Calculated properties

CrB-type ScSi [Cmcm], -3% uniaxial strain along [010] / HISS / average DOS within approximately ±0.2 eV of the Fermi level 0.383 states/eV per atom / average Fermi velocity 5.900 10⁵ m/s / elastic strain energy 13.83 meV/atom / uniaxial stress (tension positive) -8.567 GPa
InAu₃ [Pmm2, #25], lattice fixed to that of Au₃Ag / LDA / average DOS within approximately ±0.2 eV of the Fermi level 0.340 states/eV per atom / average Fermi velocity 9.286 10⁵ m/s
GaV₂C MAX phase, -1.5% isotropic strain within the (0001) plane / r2SCAN+SOC / average DOS within approximately ±0.2 eV of the Fermi level 0.559 states/eV per atom / elastic strain energy 5.646 meV/atom / mean biaxial stress (tension positive) -5.257 GPa
RuPt4 [I4/m] / r2SCAN+SOC / average DOS within approximately ±0.2 eV of the Fermi level 1.270 states/eV per atom
W₄HfSc [F-43m, #216] / PBEsol / average DOS within approximately ±0.2 eV of the Fermi level 0.643 states/eV per atom / VRH shear modulus G 85.37 GPa / modulus of elasticity (Hill average) 226.3 GPa / stiffness matrix element C11 308.1 GPa / stiffness matrix element C12 169.8 GPa / stiffness matrix element C44 98.29 GPa
Si₂Al₃ [R-3m, #166] / PBEsol / average DOS within approximately ±0.2 eV of the Fermi level 0.391 states/eV per atom / Drude ħω_p (rms average over x, y and z) 12.11 eV / free-carrier plasma energy in the ab plane 12.23 eV / ħω_p,c 11.87 eV / mean ρ0 × λ over crystal directions 5.089 10⁻¹⁶ Ω m² / ρλ perpendicular to the c-axis 5.046 10⁻¹⁶ Ω m²
Sc2Ag2C [R-3m] / PBEsol / average DOS within approximately ±0.2 eV of the Fermi level 0.470 states/eV per atom / VRH shear modulus G 38.52 GPa / modulus of elasticity (Hill average) 101.9 GPa / stiffness matrix element C11 147.1 GPa / stiffness matrix element C12 68.11 GPa / stiffness matrix element C13 66.93 GPa
Cu₃Rh [P-6m2, #187] / PBEsol / average DOS within approximately ±0.2 eV of the Fermi level 0.706 states/eV per atom / average Fermi velocity 4.414 10⁵ m/s / VRH shear modulus G 71.39 GPa / modulus of elasticity (Hill average) 190.8 GPa / stiffness matrix element C11 314.5 GPa / stiffness matrix element C12 162.1 GPa
Ru₂HfZr [Fm-3m, #225], lattice fixed to that of ZrNbRu₂ / HISS / average DOS within approximately ±0.2 eV of the Fermi level 0.155 states/eV per atom / average Fermi velocity 4.628 10⁵ m/s
Re₂V [I4/mmm, #139] / optB88-vdW / average DOS within approximately ±0.2 eV of the Fermi level 0.761 states/eV per atom / average Fermi velocity 5.761 10⁵ m/s
AuSrAs [P-6m2, #187] / PBEsol / average DOS within approximately ±0.2 eV of the Fermi level 0.167 states/eV per atom
CuZr₃Mg₂ [P4/mmm, #123] / LDA / average DOS within approximately ±0.2 eV of the Fermi level 1.127 states/eV per atom